First-principles data

## γ-MoC [P-6m2]
GGA-PBEsol results
electronic density of states near the Fermi level (within about 0.4 eV): 0.224 states/eV per atom

## BaIr₂P₂ [I4/mmm], As_P center, 10% As doping
GGA-PBE results
electronic density of states near the Fermi level (within about 0.4 eV): 0.455 states/eV per atom

## Ba₂BiSb₂ [C2/m], v_Sb⁰ center, 25-atom simulation cell
GGA-PBEsol results
electronic density of states near the Fermi level (within about 0.4 eV): 0.311 states/eV per atom

## Ru₂Pt [Immm], Ru_Pt⁰ center, 27-atom simulation cell
GGA-PBEsol results
electronic density of states near the Fermi level (within about 0.4 eV): 0.916 states/eV per atom

## Ag₅Pb₂O₆ [P3̄1m], Ag_Pb⁰ center, 26-atom simulation cell
GGA-PBEsol results
electronic density of states near the Fermi level (within about 0.4 eV): 0.200 states/eV per atom

## NbSnS₂ [P6₃/mmc], In_Sn center, 1/8 substitution
GGA-PBEsol results
electronic density of states near the Fermi level (within about 0.4 eV): 0.360 states/eV per atom

## Ru5Si3 [Pbam], neutral Ru vacancy (next to 8 Ru and 6 Si), 32-atom cell
revTPSS results
electronic density of states near the Fermi level (within about 0.4 eV): 0.691 states/eV per atom

## Ti3C2Ge [P63/mmc], Zr substituting for Ti (3-fold site), 5.56% Zr
GGA-PBEsol results
electronic density of states near the Fermi level (within about 0.4 eV): 0.301 states/eV per atom

## HfTaC₂ [R3̄m]
GGA-PBEsol results
electronic density of states near the Fermi level (within about 0.4 eV): 0.274 states/eV per atom

## Si5C [C2/m]
DFT-LDA results
electronic density of states near the Fermi level (within about 0.4 eV): 0.112 states/eV per atom

## CaHfAs2 [R-3m], neutral Hf vacancy, under -0.5% of biaxial strain in the (0001) plane ({111} on the underlying cubic axes), 28-atom cell
GGA-PBEsol results
electronic density of states near the Fermi level (within about 0.4 eV): 0.377 states/eV per atom

## SiSn [P3m1]
GGA-PBEsol results
remark: doubtful
electronic density of states near the Fermi level (within about 0.4 eV): 0.153 states/eV per atom